compound & symmetry & system & functional & remark & result & measured \\
\hline
(107) Sr₂CaGa₈ surface & Immm, #71 & - & DFT-r2SCAN & - & work function 3.7 eV & - \\
Ag5Te4 & Pmm2 & - & DFT-r2SCAN & - & average volume per atom 26 A^3/atom & - \\
Ca₅Sb₂Te₂ & Cmce, #64 & - & AMSET without the carriers' screening of phonons (r2SCAN's bands fitted to HSE06's, with spin-orbit coupling) & - & Fröhlich scattering fraction for holes in the impurity-free crystal at 600 K 98 %; best-to-worst-axis S²σ ratio at 600 K from AMSET, at the hole concentration that maximises the best-axis S²σ 7.5; maximum p-type power factor along the best axis at 600 K from AMSET 5.3 μW/(cm K²); p-type conductivity at p = 10¹⁹ cm⁻³ and 600 K (AMSET) 49 S/cm; AMSET carrier mobility at a p-type doping level of 10¹⁹ cm⁻³ and T = 600 K 30 cm2/V·s & - \\
ScO & Fm3̄m, #225 & - & DFT-r2SCAN & - & formation enthalpy -3.1 eV/atom & - \\
HgTe₃ & Im3̄m, #229 & - & r2SCAN+rVV10, from the Fermi surface & - & mean intraband plasma frequency 7.32 eV & - \\
Sc₃Ir & Cmcm, #63 & - & optB86b-vdW & - & mass density 6.53 g/cm3; E_compound − E_competing phases 62 meV per atom; density of states at the Fermi level 1.04 per eV per atom & - \\
Sr₂PdO₃ & Immm, #71 & - & r2SCAN with independent particles and HSE06's gap & - & polarization anisotropy of the absorption onset 0.26 eV; independent-particle electronic dielectric constant 4.59; maximum theoretical power conversion efficiency (PCE) of a solar absorber layer 500 nm thick 1.9 %; optical absorption coefficient α at 589 nm 0.00 per μm & - \\
CaCuO₂ & Cmmm, #65 & - & r2SCAN+U & - & formation enthalpy -2.0 eV/atom & - \\
NiCo₂(AsO₄)₂ & C2/m, #12 & - & r2SCAN+U & - & bulk modulus B0 155 GPa & - \\
BeAlAsTe & P3m1 & - & DFT-r2SCAN & - & shear modulus of elasticity 42 GPa; modulus of elasticity in tension 104 GPa & - \\
MgNiO₂ & Fd3̄m, #227 & temperature: 300 & r2SCAN+U & without scattering by spins & largest eigenvalue of κ_lat (r2SCAN+U, phonon BTE, T = 300 K) 24.84 W m-1 K-1; average κL at 300 K without isotope scattering (r2SCAN+U, phonon BTE) 25.76 W m-1 K-1; κph,a (300 K, r2SCAN+U BTE) 24.84 W m-1 K-1; κ_lat,b (300 K, BTE, r²SCAN+U) 24.84 W m-1 K-1; κph ∥ c (300 K, BTE, r2SCAN with Hubbard U) 24.84 W m-1 K-1 & - \\
(202̄1) Ba₃AgHgSb₃ surface & P6̄, #174 & - & DFT-r2SCAN & - & surface energy γ 0.6 J/m2 & - \\
KCr₇O₁₂ & R3̄, #148 & - & DFT-r2SCAN & - & average volume per atom 10 A^3/atom & - \\
SrAg₆Al₄Ge₂O₁₂ & C2/m, #12 & - & DFT-r2SCAN & - & bulk modulus B0 134 GPa & - \\
Mg₃Bi₂ & Ia3̄, #206 & - & DFT-r2SCAN & - & mass density 5.19 g/cm3; E_compound − E_competing phases -92 meV per atom; cohesive energy per atom 2.26 eV/atom & Mg3Bi2 (P-3m1): density 5.95 g/cm³ \\
Cs₃BaBi₄O₁₂ & Im3̄m, #229 & - & r2SCAN+rVV10 & - & mass density 8.19 g/cm3; cohesive energy per atom 3.92 eV/atom; density of states at the Fermi level 0.065 per eV per atom & - \\